According to DFT-r2SCAN, Rh2LaSi2N (No. 139) has a formation energy per atom of -1.28 eV per atom. According to DFT-PBEsol, PbBa4P (No. 123) has a formation energy per atom of -0.67 eV per atom. According to DFT-PBEsol, NiCoPt4 (No. 129) has a formation energy per atom of -0.08 eV per atom. At the PET-OMat-S (machine-learned potential) level, LuNi2Sb (P63/mmc) shows a formation energy per atom of -0.59 eV per atom. According to OFR2, La2ScGaC (P4/mmm) (remark: doubtful: it includes the strain energy of another functional's geometry) has a formation energy per atom of -0.43 eV per atom. At the DFT-r2SCAN level, Fe2B (No. 140) (remark: doubtful: it includes the strain energy of another functional's geometry) shows a formation energy per atom of -0.21 eV per atom. In the lab, Fe2B (I4/mcm) shows a formation enthalpy of -17 kcal/mol (298 K). According to DFT-PBEsol, RhCoLa2Sr2 (No. 12) (2:2 superlattice) has a formation energy per atom of -0.20 eV per atom. According to DFT-HSE06, Ca2SiGeO6 (R-3m) (2 + 2 superlattice) has a formation energy per atom of -2.58 eV per atom.